Simulation summary

ScTaO$_4$ in C2/c by r²SCAN (remark: without LO-TO splitting) -> maximum zone-center phonon frequency (no LO-TO splitting) 822 1/cm
CdMg2Zn2S2Te3 in Cm by PBEsol (remark: doubtful) -> ε$_s$ 9.9
MgBeSe$_2$ in Cm by vdW-DF3-opt1 -> calculated energy band gap 2.82 eV
SrMgZn$_2$HF$_7$ in Amm2 by mBEEF -> m$_h$* (harmonic average over directions) 1.796 mₑ
MgPbP$_2$ in I$\bar{4}$2d by r²SCANh -> calculated energy band gap 1.17 eV
BiSbAs$_2$ in R3m, uniaxially strained by +1% along [1$\bar{1}$00], zero transverse strain by LDA -> N(E) within ~0.2 eV of E$_F$ 0.197 states/eV per atom, strain energy E$_s$ 0.718 meV atom⁻¹, tension-positive uniaxial stress 0.905 GPa
YScCTe in P$\bar{6}$m2 by PET-OMAD-S (machine-learned potential) -> formation energy from the elements -0.93 eV/atom
SnSiGe$_2$ in Pmm2, uniaxially strained by -2.4% along [100] by SCAN+rVV10 -> strain energy E$_s$ 5.362 meV atom⁻¹, tension-positive uniaxial stress -2.921 GPa